Calculated properties

When Nb10CuAg (space group Cmmm) (superlattice with a 2 + 2 repeat) is calculated with DFT (r2SCAN), the mean distance from Ag to its 14 nearest neighbours is 3.035 Å.